Within rev-vdW-DF2, adsorbed CH3CH2O on Mo(110) with preadsorbed (CH3)3CN at 2.9 per nm² (1.75 nm² cell) (remark: this method missed its lab check on clean surfaces; the clean surface's cell may differ in width) is found to have a change in adsorption energy from the clean surface (positive if weaker) of 0.45 eV. SiH3SiH2SiH2 adsorbed on Si-terminated IrSi(011) (axes b < a < c) precovered with 7.6 Si per nm² (1.57 nm² cell) was studied in RPBE//rev-vdW-DF2 (remark: the same calculation in rev-vdW-DF2 missed its lab check on clean surfaces; an adsorbate has partly split; an adsorbed state may be short-lived), where its change in adsorption energy from the clean surface (positive if weaker) equals 1.05 eV. Within optB88-vdW//rev-vdW-DF2, Ti(CH3)Cl3* on Si-terminated C54-TiSi2(111) precovered by I* at 5.9 nm⁻² (1.36 nm² cell) (remark: the same calculation in rev-vdW-DF2 missed its lab check on clean surfaces; an adsorbed state may be short-lived; the layer has a lower arrangement that the search missed; it binds differently on the clean surface) is found to have a change in adsorption energy from the clean surface (positive if weaker) of 0.51 eV. SiH3Cl* on Si-terminated TaSi2(10-12) precovered with 11.8 Si*/nm² (1.53 nm² cell) was studied in RPBE//rev-vdW-DF2 (remark: the same calculation in rev-vdW-DF2 missed its lab check on clean surfaces; it may split as it lands; it binds differently on the clean surface), where its change in adsorption energy from the clean surface (positive if weaker) equals 0.45 eV. Within RPBE//rev-vdW-DF2, Co(Me-amd)2 adsorbed on Co/Si-terminated CoSi(100) precovered with 14.1 Si per nm² (1.56 nm² cell, Me-amd: N,N'-dimethylacetamidinate) (remark: the same calculation in rev-vdW-DF2 missed its lab check on clean surfaces; the surface itself rearranges; the clean surface was searched harder than the layer) is found to have a change in adsorption energy from the clean surface (positive if weaker) of 0.25 eV. Ru(CO)4(ads) on O-precovered Ru(0001) with an O areal density of 10.1 × 10^14 cm⁻² (1.59 nm² cell) was studied in rev-vdW-DF2 (remark: this method missed its lab check on clean surfaces; a ligand is bound by another atom than usual; an adsorbed state may be short-lived; it may split as it lands; the clean surface's cell may differ in width), where its change in adsorption energy from the clean surface (positive if weaker) equals 1.41 eV. Within r²SCAN+rVV10//rev-vdW-DF2, SiH3N(CH3)2* on Si-terminated tetragonal WSi2(112) with Br* preadsorbed at 6.4 nm⁻² (1.24 nm² cell) (remark: the same calculation in rev-vdW-DF2 missed its lab check on clean surfaces; the surface itself rearranges; the layer has a lower arrangement that the search missed; it binds differently on the clean surface) is found to have a change in adsorption energy from the clean surface (positive if weaker) of 0.96 eV. SiH3N(CH3)2 on the Si-terminated (10-12) surface of NbSi2 precovered with 9.1 Cl/nm² (1.53 nm² cell) was studied in RPBE//rev-vdW-DF2 (remark: the same calculation in rev-vdW-DF2 missed its lab check on clean surfaces; the surface itself rearranges; an adsorbed state may be short-lived; it may split as it lands; the layer has a lower arrangement that the search missed; the search may have missed a lower arrangement of the layer; may include a further rebuilding of the surface; it binds differently on the clean surface), where its change in adsorption energy from the clean surface (positive if weaker) equals 0.85 eV. Al-terminated θ-CuAl2(001) precovered with 2.2 hfac per nm², with CH3 adsorbed (1.83 nm² cell, hfac: hexafluoroacetylacetonate) was studied in RPBE//rev-vdW-DF2 (remark: the same calculation in rev-vdW-DF2 missed its lab check on clean surfaces; the surface itself rearranges; the layer rearranges into a lower form than its reference; the search may have missed a lower arrangement of the layer; the clean surface's cell may differ in width), where its change in adsorption energy from the clean surface (positive if weaker) equals 0.24 eV. RhCl(CO)2 adsorbed on Rh(211) precovered with 7.5 CH3 per nm² (1.07 nm² cell) was studied in RPBE//rev-vdW-DF2 (remark: the same calculation in rev-vdW-DF2 missed its lab check on clean surfaces; the layer rearranges into a higher form than its reference, and a lower one may exist; an adsorbed state may be short-lived; it may split as it lands), where its change in adsorption energy from the clean surface (positive if weaker) equals 3.60 eV. Within RPBE//rev-vdW-DF2, SiH3N(CH3)2 on the Si-terminated (111) surface of CoSi2 precovered with 9.0 Cl/nm² (1.12 nm² cell) (remark: the same calculation in rev-vdW-DF2 missed its lab check on clean surfaces; the surface itself rearranges; may include a further rebuilding of the surface; it binds differently on the clean surface) is found to have a change in adsorption energy from the clean surface (positive if weaker) of 0.07 eV. atomic Cl adsorbed on Ni/Si-terminated NiSi(111) precovered with 0.6 iPr-dad per nm² (1.54 nm² cell, iPr-dad: 1,4-diisopropyl-1,4-diazabutadiene) was studied in rev-vdW-DF2 (remark: this method missed its lab check on clean surfaces; the clean surface's cell may differ in width), where its change in adsorption energy from the clean surface (positive if weaker) equals -0.07 eV. Within optB88-vdW//rev-vdW-DF2, Sc(acac)3 adsorbed on Al/Sc-terminated Al3Sc(111) precovered with 4.9 CH3 per nm² (2.03 nm² cell, acac: acetylacetonate) (remark: the same calculation in rev-vdW-DF2 missed its lab check on clean surfaces; it binds differently on the clean surface) is found to have a change in adsorption energy from the clean surface (positive if weaker) of 1.33 eV. Within RPBE//rev-vdW-DF2, Ni(CH2CHCH2)2 on δ-Ni2Si(100) in the b < a < c setting, Ni-terminated, precovered with SiCl (8.6 nm⁻²) (1.05 nm² cell) (remark: the same calculation in rev-vdW-DF2 missed its lab check on clean surfaces; the layer has a lower arrangement that the search missed; the clean surface was searched harder than the layer; it binds differently on the clean surface) is found to have a change in adsorption energy from the clean surface (positive if weaker) of 1.55 eV. atomic H adsorbed on Ir(211) precovered with 2.2 (Cp) per nm² (1.82 nm² cell) was studied in optB88-vdW//rev-vdW-DF2 (remark: the same calculation in rev-vdW-DF2 missed its lab check on clean surfaces; the clean surface's cell may differ in width), where its change in adsorption energy from the clean surface (positive if weaker) equals 0.13 eV. Ni(CH2CHCH2)Cp adsorbed on Al/Ni-terminated NiAl(110) precovered with 3.0 (Cp) per nm² (1.64 nm² cell) was studied in RPBE//rev-vdW-DF2 (remark: the same calculation in rev-vdW-DF2 missed its lab check on clean surfaces; the clean surface's cell may differ in width), where its change in adsorption energy from the clean surface (positive if weaker) equals 0.20 eV.